Calculated properties

* Si-Y-Al-O-N glass (cation ratio Si:Y:Al = 69:19:12, N/(N+O) = 0.18): r2SCAN with HSE06's shift (remark: a learned potential made the glass) theoretical optical band gap (Tauc) 5.51 eV, RI at 633 nm 1.711
* Y0.53Lu0.27Hf0.2Ox glass: r2SCAN with HSE06's shift (remark: a learned potential made the glass) theoretical optical band gap (Tauc) 5.31 eV, RI at 633 nm 2.008
* BaTeOx glass (Ba:Te = 23:77): r2SCAN with HSE06's shift (remark: a learned potential made the glass) theoretical optical band gap (Tauc) 3.70 eV, RI at 633 nm 2.046
* amorphous Hf60La40 oxynitride with 17% N: r2SCAN with HSE06's shift (remark: a learned potential made the glass) theoretical optical band gap (Tauc) 3.90 eV, RI at 633 nm 2.201
* La0.58Ba0.42Ox glass: r2SCAN with HSE06's shift (remark: a learned potential made the glass) theoretical optical band gap (Tauc) 4.33 eV, RI at 633 nm 2.007
* amorphous La42Al30Sc28 oxide: r2SCAN with HSE06's shift (remark: a learned potential made the glass) theoretical optical band gap (Tauc) 5.57 eV, RI at 633 nm 1.976
* Hf0.64La0.18Ba0.11Al0.07Ox glass: r2SCAN with HSE06's shift (remark: a learned potential made the glass) theoretical optical band gap (Tauc) 5.60 eV, RI at 633 nm 1.991
* amorphous Al50Si50 oxide: r2SCAN with HSE06's shift (remark: a learned potential made the glass) theoretical optical band gap (Tauc) 6.29 eV, RI at 633 nm 1.552
* amorphous Nb63Ta37 oxide: r2SCAN with HSE06's shift (remark: a learned potential made the glass) theoretical optical band gap (Tauc) 4.20 eV
* amorphous In81W13Al6 oxide: r2SCAN with HSE06's shift (remark: a learned potential made the glass) theoretical optical band gap (Tauc) 2.98 eV, RI at 633 nm 2.085
* tin indium oxide glass (Sn0.75In0.25O1.875): r2SCAN with HSE06's shift (remark: a learned potential made the glass) theoretical optical band gap (Tauc) 2.03 eV, RI at 633 nm 2.138
* Hf-Al-Ba-O-N glass (cation ratio Hf:Al:Ba = 57:26:17, N/(N+O) = 0.49): r2SCAN with HSE06's shift (remark: a learned potential made the glass) theoretical optical band gap (Tauc) 3.56 eV, RI at 633 nm 2.213